Calculated properties

1. ScPdCuSn (F-43m): r2SCAN meta-GGA lattice parameter a 6.465 Å, crystallographic density D$_{x}$ 8.203 g/cm3, average nearest-neighbor distance ⟨d$_{NN}$⟩ 2.799 Å
2. monoclinic ScSBr (C2/m, No. 12): HSE06+D3(BJ) lowest Γ-point phonon frequency excluding acoustic modes (imaginary reported as negative) 39.64 cm^-1
3. cubic Zn$_{2}$TiMg (Fm-3m, No. 225): HSE12 (remark: without LO-TO splitting) highest phonon wavenumber at q = 0 (without LO–TO splitting) 272 cm^-1
4. rhombohedral BeK$_{2}$Rb$_{2}$AsP (R3m, No. 160), -1% uniaxial strain along [11-20]: r2SCAN meta-GGA atomic volume 35.3 Å^3/atom
5. monoclinic ZnCu$_{2}$SiSSe$_{3}$ (Cm, No. 8), +0.8% biaxial strain in the (001) plane: GGA-PBEsol elastic strain energy 0.690 meV atom⁻¹, mean biaxial stress (tension positive) 0.691 GPa
6. tetragonal Ru$_{2}$LaGeAs (I4mm, No. 107): optB86b-vdW density of states within about 0.2 eV of the Fermi energy 0.460 states/eV per atom
7. monoclinic Bi$_{2}$EuNa$_{3}$S$_{6}$ (C2/m, No. 12): PET-OMat-S (machine-learned potential) compression modulus 40 GPa
8. trigonal Cd$_{2}$OSe (P3m1, No. 156), at 1 GPa: r2SCANh atomic volume 21.6 Å^3/atom
9. tetragonal MoNbN (P4/nmm, No. 129): r2SCAN meta-GGA phonon resistivity ρ$_{ph}$ perpendicular to c at room temperature 10.25 μΩ cm, c-axis resistivity due to electron-phonon scattering at room temperature 51.16 μΩ cm, electron-phonon coupling constant λ 0.478, electron MFP at room temperature 12.32 nm
10. monoclinic Al$_{2}$GaB$_{2}$N$_{5}$ (Cm, No. 8): r2SCAN meta-GGA ε$_{s}$ 11.0
11. rhombohedral SnNaAs (R3m, No. 160): GGA-PBEsol formation enthalpy -0.31 eV/atom
12. hexagonal Al$_{3}$RhTa$_{2}$ (P6$_{3}$/mmc, No. 194): GGA-PBEsol compression modulus 188 GPa